Calculations on the (110) surface of K2PdP2 (space group Cmcm) with r²SCAN+rVV10 yield a surface formation energy of 0.4 J m-2.
Calculations on a tetragonal Al$_{2}$GeTe(211) slab (space group #122) with DFT (r2SCAN) yield a surface formation energy of 0.7 J m-2.
With DFT (r2SCAN), we obtain for KB3Se5 (space group P21212) a magnetic moment per atom of 0.0 μB per atom.
Calculations on orthorhombic Ga$_{2}$Y$_{3}$Ge$_{2}$ (space group #71) with DFT (r2SCAN) yield a volume of 22 Å3/atom.
Calculations on tetragonal NbZrC$_{2}$ (space group #129) with phonons alone in r²SCAN, at 300 K yield a r2SCAN electron mean free path at 300 K of 2.9 nm.
Calculations on rhombohedral ThSrAsP (space group #160) with r²SCAN+rVV10 yield a volume of 28 Å3/atom.
Calculations on orthorhombic CrYS$_{3}$ (space group #62) with DFT (r2SCAN) (remark: the magnetic order is undecided) yield a maximum on-site magnetic moment of 2.73 Bohr magnetons, a magnetic polarization J of 0.37 T and a ferromagnetic stabilization energy relative to the lowest competing magnetic order of 0.0 meV per magnetic atom.
Calculations on rhombohedral Ge$_{3}$Ir$_{2}$S$_{3}$ (space group #148) with r²SCAN+rVV10 yield a theoretical VBM–CBM gap of 0.4 eV.
Calculations on the (100) surface of Be2GaO2(BO3) (space group Imma) with DFT (r2SCAN) yield a surface formation energy of 1.0 J m-2.
With r²SCAN+DMFT at 600 K with a fixed double counting, paramagnetic, with an assumed rate for phonons, we obtain for tetragonal Fe$_{2}$RaAs$_{2}$ (space group #139) (double counting: fixed, bands: r2scan, kelvin: 600) a DMFT resistivity at 600 K of 308 μΩ·cm.
With hybrid DFT (HSE06), we obtain for triclinic TlSbS$_{2}$ a theoretical VBM–CBM gap of 2.1 eV. Experiment gives it a band gap of 1.56 eV (300 K, indirect, reflectivity).
With DFT (r2SCAN), we obtain for NaGeB3 (space group R-3m) a magnetic moment per atom of 0.0 μB per atom.
With DFT (r2SCAN), we obtain for In3SnO6 (space group R3) a ρ(300 K) for 8 nm × 8 nm wire from r2SCAN of 85.0 μΩ·cm.
Calculations on Ge4Te3S (space group R-3m) (temperature: 600, bands: hse06, carriers: electrons, doping: 19) with r²SCAN's bands fitted to HSE06's (with spin-orbit coupling) yield a band-gap energy of the bands employed, from HSE06 with spin-orbit coupling (SOC) of 0.40 eV.
With DFT (r2SCAN), we obtain for Ag2GaAl2 (space group R-3m) a heat of formation of 0.0 eV per atom.
Calculations on La2P3N7 (space group P-421m) with DFT (r2SCAN) yield a volume of 13 Å3/atom.
With r²SCAN+rVV10, we obtain for orthorhombic ordered KIn$_{0.5}$Ga$_{0.5}$Sn$_{2}$ (space group #19) a theoretical VBM–CBM gap of 0.7 eV.
Calculations on orthorhombic InSiPS (space group #31) with HSE06 with spin-orbit coupling where it matters, at 300 K yield a m*$_{DOS}$,e (HSE06) of 0.73 m_e.
With optB86b-vdW, we obtain for monoclinic CuNdCsTe$_{3}$ (space group #11) a heat of formation of -0.9 eV per atom.
Calculations on rhombohedral Cd$_{3}$SrO$_{4}$ (space group #166) with hybrid DFT (HSE06) yield a volume of 14 Å3/atom.
With Boltzmann equation in r²SCAN, we obtain for monoclinic SiB$_{4}$O$_{8}$ (space group #5) (temperature: 900) a direction-averaged lattice contribution to the thermal conductivity at 900 K from Boltzmann transport theory at the r2SCAN level of 12.82 W/(m K), a worst-direction phonon thermal conductivity k$_{ph}$ at 900 K (Boltzmann transport, r2SCAN) of 10.13 W/(m K), a κ$_{L}$,max/κ$_{L}$,min at 900 K (r2SCAN, BTE) of 1.65, an average phonon broadening relative to mode frequency at 900 K from the BTE with the r2SCAN functional of 2.06 % and a Wigner coherence term as a fraction of the total lattice thermal conductivity at 900 K (r2SCAN, Boltzmann transport) of 7.47 %.
Calculations on a cubic Ga$_{4}$Rb$_{4}$Ge$_{19}$(211) slab (space group #218) with DFT (r2SCAN) (remark: may be polar) yield a surface formation energy of 0.8 J m-2.
With r²SCAN+rVV10, we obtain for orthorhombic ThNa$_{2}$Br$_{6}$ (space group #58) a bulk modulus K of 14 GPa.
Calculations on hexagonal AlTe (space group #194) (temperature: 300, grain: 50) with Boltzmann equation in PET-MAD, on a structure that the potential relaxed and DFT didn't yield an average lattice thermal conductivity at 300 K from the Boltzmann transport equation with a machine-learned potential of 20.10 W/(m K), a phonon thermal conductivity in the direction of highest conductivity at 300 K from Boltzmann transport calculations with an ML potential of 29.38 W/(m K), a LTC in the most thermally resistive direction at 300 K from the phonon Boltzmann equation with MLIP force constants of 1.54 W/(m K), an anisotropy factor κ$_{lat}$(max)/κ$_{lat}$(min) at T = 300 K from the BTE with MLIP force constants of 19.07, an isotropic average of κ$_{l}$ at 300 K in the absence of isotopic disorder (MLFF-based Boltzmann transport calculation) of 22.50 W/(m K) and an avg. phonon linewidth/frequency (300 K, BTE, ML potential) of 0.61 %.